Computed values

When an O atom (bonded to 1 In, 1 Ga and 1 Zn; 2.41 Å from the defect) at an O vacancy (charge +2; the missing O was bonded to 1 In, 1 Ga and 1 Zn; nearest metals In at 2.6 Å, Zn at 2.7 Å, Zn at 2.8 Å, Ga at 2.9 Å and In at 3.1 Å) in amorphous InGaZnO4 (cooled at 270 K/ps) is calculated with r²SCAN (remark: such values missed their lab check; a learned potential made the glass; includes a lasting rearrangement of the glass), the NQCC C_Q for ¹⁷O is 5.18 MHz and the EFG asymmetry parameter η is 0.50.